Simulation summary

Task: estimate the SOGGA result for Ni2Sn in P63/mmc (remark: doubtful: it includes the strain energy of another functional's geometry).
Answer: ΔH_f -0.25 eV atom⁻¹

Task: estimate the r2SCAN result for neutral oxygen in an interstitial position in VAu in P4/nmm (32-atom host supercell).
Answer: D(E) averaged from about 0.4 eV below to about 0.4 eV above E_F 0.937 states/eV per atom

Q: What does r2SCAN give for the ordered In0.6Ga0.4P0.6Sb0.4 (010) surface in Cm (8.4 Å slab)?
A: The ionization potential is 5.19 eV.

Task: estimate the HSE06 result for Ir2Zn2B in P4/mbm.
Answer: calculated VBM–CBM gap 0.00 eV